| compound | space group | system | method | remark | result |
|---|---|---|---|---|---|
| AlPd | P2_13 | 0.2 at.% excess Al | RPBE + transition-state theory with r²SCAN vibrations | the same calculation in r2SCAN missed its lab check on diffusion in compounds | diffusion activation energy Q of Al for net transport, not tracer diffusion, at 300 °C 2.79 eV; log10 of the mass-transport (non-tracer) diffusion coefficient of Al in cm²/s at 100 °C -38.4; log10 of the mass-transport (non-tracer) diffusion coefficient of Al in cm²/s at 300 °C -25.6; log10 of the mass-transport (non-tracer) diffusion coefficient of Al in cm²/s at 400 °C -21.9 |
| HfN | Fm-3m | Mn_Hf center | r2SCAN meta-GGA | not checked against measurements | defect formation energy of dissolved Mn, chemical potentials fixed by bulk Mn and bulk Hf 1.96 eV |
| CoSi2 | Fm-3m | migration of the Mg interstitial | RPBE on r²SCAN geometries | not checked against measurements | migration barrier in all three dimensions 2.36 eV; dissolution energy of Mg at the rate-limiting saddle point (reference: bulk magnesium) 3.77 eV |
| perovskite (SrTiO3)_4 containing 1 Sr-site La and 1 Ti-site Al | - | lowest arrangement found, stress-free, space group P2, pseudocubic axes a ≤ b ≤ c | r²SCAN+rVV10 | this method missed its lab check; functionals disagree on whether it's polar; omits the quantum motion that keeps real SrTiO3 non-polar | frequency of the soft mode polarized along a 37 cm^-1; soft-mode frequency (E ∥ b) 91 cm^-1; soft-mode frequency along the c axis 149 cm^-1; Δε_soft/ε_ion along a 0.26; soft-mode dielectric strength normalised to the sum over all polar phonons (E ∥ b) 0.15; fractional soft-mode contribution to ε_ion along c 0.16 |
| As dangling bond, one As, one Ga and one In backbond, near the Al2O3/In0.5Ga0.5As(001) interface with As-terminated In0.5Ga0.5As | - | 1.4 Å into the In0.5Ga0.5As from interface 2, the lower As-terminated (001) face of In0.5Ga0.5As against Al2O3, total charge 0, reaction: among the atoms of As• + H2O, a step that breaks O-H and forms As-H | HISS | one path at one site in one model; a more direct path may be much lower; the reactants have a lower arrangement; not checked against measurements | forward reaction barrier 0.29 eV |
| reaction CF3CH2(g) + e⁻ → CF3CH⁺(g, rearranged) + H⁻(g) + e⁻ | - | parent molecule: 2,2,2-trifluoroethyl radical | B2GP-PLYP-D3(BJ)//ωB97X-D3(BJ) | not checked against measurements | thermochemical threshold Eth(0 K) 11.89 eV |
| β-Si3N4 | P63/m | vacancy of N next to a vacancy of Si, charge +1, spin 1, on the N site with 3 Si at a mean 1.73 Å, about C1 symmetry, nucleus: Si with 4 N at 1.71 to 1.74 Å, 3.25 Å from the atom with the most spin, mean of 2 alike | HSE06 hybrid DFT | the isotropic part lacks core polarization | eigenvalue of A(²⁹Si) closest to zero 13.8 MHz; intermediate-magnitude principal value of the ²⁹Si hyperfine tensor 15.7 MHz; ²⁹Si principal hyperfine coupling constant of largest magnitude 15.9 MHz |
| zinc-blende InP | F-43m | B on P's site, charge -2, no free-carrier scattering, 1e20 defects/cm³ | r²SCAN + T-matrix and Boltzmann transport | this method missed its lab check on dopants that give free carriers | κ_lat at 300 K with the defects modeled as pure mass disorder 60.2 W/(m·K) |
| electron-induced dipolar dissociation of gaseous CFCl2Br into Cl⁻ and CFClBr⁺ | - | - | PBE0-D3(BJ)//ωB97X-D3(BJ) | not checked against measurements | thermochemical threshold Eth(0 K) 7.69 eV |
| amorphous InGaZnO4 | - | O atom (bonded to 3 In and 1 Zn; 3.91 Å from the defect) at interstitial H (charge -1; as H on metal; nearest metals Ga at 1.6 Å, Zn at 1.8 Å, Zn at 2.9 Å, Zn at 3.2 Å and Zn at 3.3 Å) | r2SCAN meta-GGA | not checked against measurements; a learned potential made the glass; the structure isn't a minimum in HSE06; usually not the lowest form at this charge; without the cell's charged background, about 0.2 eV higher per unit of positive charge; with the core hole its sign may differ | ΔEB(O 1s, initial state) with respect to the pristine-film O average -0.38 eV; initial-state ΔBE(O 1s) vs. the same atom without the defect -0.57 eV |
| isolated neutral S–Pd atom pair | - | lowest electronic state found, head-on collision, by centre-of-mass energy | scalar-relativistic PBE0 | not checked against measurements | distance of closest approach at 1 eV 1.654 Å; distance of closest approach at 3 eV 1.584 Å; distance of closest approach at 10 eV 1.437 Å; distance of closest approach at 30 eV 1.243 Å; distance of closest approach at 100 eV 1.003 Å; distance of closest approach at 300 eV 0.789 Å |
| gas-phase silylation Ru(EtCp)2 + SiH4 → Ru(EtCp)(SiH3) + EtCpH | - | EtCpH: 1-ethylcyclopentadiene | PBE0-D3(BJ)//ωB97X-D3(BJ) | not checked against measurements | ΔHTS (298 K, singlet, step 2 of 2, vs. separated reactants) 135.0 kJ/mol |